First-principles data

a single Rh adatom at an A step (with a square microfacet) of Pd(111) was studied in transition-state theory on r2SCAN+rVV10 with PBEsol's prefactor (remark: this method missed its lab check on barriers; the adatom is metastable, as it's lower once it enters or rearranges the surface; the slab's magnetism may be an artefact), where its rate per path of descending the step by a hop (25 °C) equals 38 s⁻¹, its rate per path of descending the step by a hop (100 °C) equals 5500 s⁻¹, its rate per path of descending the step by a hop (250 °C) equals 1.6e+06 s⁻¹ and its rate per path of descending the step by a hop (400 °C) equals 3.8e+07 s⁻¹.

a single Al adatom at an Ag-substituted B-type step of Al(111), with every second edge atom replaced by Ag was studied in transition-state theory on r2SCAN+rVV10 (remark: this method missed its lab check on barriers; the adatom is metastable, as it's lower once it enters or rearranges the surface; the added element's arrangement is assumed), where its rate per path of descending the step by a hop (25 °C) equals 1.3e+07 s⁻¹, its rate per path of descending the step by a hop (100 °C) equals 1.5e+08 s⁻¹, its rate per path of descending the step by a hop (250 °C) equals 2.4e+09 s⁻¹ and its rate per path of descending the step by a hop (400 °C) equals 1.1e+10 s⁻¹.

Within transition-state theory on PBEsol with r2SCAN+rVV10's prefactor, a single Cr adatom at a close-packed step of Cu(100) (remark: the same calculation in r2SCAN+rVV10 missed its lab check on barriers) is found to have a rate per path of descending the step by a hop (25 °C) of 0.077 s⁻¹, a rate per path of descending the step by a hop (100 °C) of 43 s⁻¹, a rate per path of descending the step by a hop (250 °C) of 60000 s⁻¹ and a rate per path of descending the step by a hop (400 °C) of 3.3e+06 s⁻¹.

a single Mg atom adsorbed at an A-type, square-microfaceted step of Co(0001) was studied in transition-state theory on r2SCAN+rVV10 with RPBE's prefactor (remark: this method missed its lab check on barriers), where its rate per path of descending the step by a hop (25 °C) equals 3.4 s⁻¹, its rate per path of descending the step by a hop (100 °C) equals 800 s⁻¹, its rate per path of descending the step by a hop (250 °C) equals 400000 s⁻¹ and its rate per path of descending the step by a hop (400 °C) equals 1.3e+07 s⁻¹.

Within transition-state theory on PBEsol, a single Mn adatom at a close-packed step of V(110) (remark: the same calculation in r2SCAN+rVV10 missed its lab check on barriers; a lower route may have been missed; the program warned about an electronic state; functionals disagree on its spin) is found to have a rate per path of descending the step by a hop (25 °C) of 3.2e-08 s⁻¹, a rate per path of descending the step by a hop (100 °C) of 0.00045 s⁻¹, a rate per path of descending the step by a hop (250 °C) of 23 s⁻¹ and a rate per path of descending the step by a hop (400 °C) of 9700 s⁻¹.

Within transition-state theory on RPBE with r2SCAN+rVV10's prefactor, a single Ir adatom at a close-packed step of Ag(100) (remark: the same calculation in r2SCAN+rVV10 missed its lab check on barriers; the adatom is metastable, as it's lower once it enters or rearranges the surface) is found to have a rate per path of descending the step by a hop (25 °C) of 3.6e-09 s⁻¹, a rate per path of descending the step by a hop (100 °C) of 6.2e-05 s⁻¹, a rate per path of descending the step by a hop (250 °C) of 4.2 s⁻¹ and a rate per path of descending the step by a hop (400 °C) of 2000 s⁻¹.

Within transition-state theory on PBEsol, a single Co adatom at a close-packed step of Nb(110) (remark: the same calculation in r2SCAN+rVV10 missed its lab check on barriers; functionals disagree on its spin) is found to have a rate per path of descending the step by a hop (25 °C) of 1.3e-09 s⁻¹, a rate per path of descending the step by a hop (100 °C) of 2.4e-05 s⁻¹, a rate per path of descending the step by a hop (250 °C) of 1.8 s⁻¹ and a rate per path of descending the step by a hop (400 °C) of 890 s⁻¹.

Within transition-state theory on r2SCAN+rVV10 with RPBE's prefactor, a single Hf adatom at an A step (with a square microfacet) of Ni(111) (remark: this method missed its lab check on barriers) is found to have a rate per path of descending the step by a hop (25 °C) of 0.00013 s⁻¹, a rate per path of descending the step by a hop (100 °C) of 0.19 s⁻¹, a rate per path of descending the step by a hop (250 °C) of 800 s⁻¹ and a rate per path of descending the step by a hop (400 °C) of 81000 s⁻¹.

Within transition-state theory on RPBE with PBEsol's prefactor, Zr/Ru(0001) (single adatom, B step, triangular microfacet) (remark: the same calculation in r2SCAN+rVV10 missed its lab check on barriers) is found to have a rate per path of descending the step by a hop (25 °C) of 0.0047 s⁻¹, a rate per path of descending the step by a hop (100 °C) of 4.2 s⁻¹, a rate per path of descending the step by a hop (250 °C) of 9800 s⁻¹ and a rate per path of descending the step by a hop (400 °C) of 720000 s⁻¹.

Within transition-state theory on PBEsol with r2SCAN+rVV10's prefactor, a single Au adatom at a close-packed step of Pt(100) (remark: the same calculation in r2SCAN+rVV10 missed its lab check on barriers) is found to have a rate per path of descending the step by a hop (25 °C) of 2.9 s⁻¹, a rate per path of descending the step by a hop (100 °C) of 700 s⁻¹, a rate per path of descending the step by a hop (250 °C) of 360000 s⁻¹ and a rate per path of descending the step by a hop (400 °C) of 1.1e+07 s⁻¹.

Within transition-state theory on PBEsol with r2SCAN+rVV10's prefactor, a single Pd adatom at a close-packed step of Mo(110) (remark: the same calculation in r2SCAN+rVV10 missed its lab check on barriers) is found to have a rate per path of descending the step by a hop (25 °C) of 0.016 s⁻¹, a rate per path of descending the step by a hop (100 °C) of 10 s⁻¹, a rate per path of descending the step by a hop (250 °C) of 16000 s⁻¹ and a rate per path of descending the step by a hop (400 °C) of 970000 s⁻¹.

Within transition-state theory on RPBE with PBEsol's prefactor, a single Bi adatom at a close-packed step of Rh(100) (remark: the same calculation in r2SCAN+rVV10 missed its lab check on barriers) is found to have a rate per path of descending the step by a hop (25 °C) of 4.9e-07 s⁻¹, a rate per path of descending the step by a hop (100 °C) of 0.0026 s⁻¹, a rate per path of descending the step by a hop (250 °C) of 48 s⁻¹ and a rate per path of descending the step by a hop (400 °C) of 11000 s⁻¹.